Bi2Pb6Se2S7 (space group #166)
functional: r²SCAN+rVV10
calculated smallest direct gap including spin–orbit coupling (SOC): 0.15 eV

CaSnO3 (space group Imma)
functional: r2SCAN meta-GGA
calculated smallest direct gap including spin–orbit coupling (SOC): 3.19 eV

ordered K0.5Li0.5SbCl4 (space group #2)
functional: r²SCAN+rVV10
calculated smallest direct gap including spin–orbit coupling (SOC): 3.44 eV

RaSiN2 (space group #64)
functional: r2SCAN meta-GGA
calculated smallest direct gap including spin–orbit coupling (SOC): 3.37 eV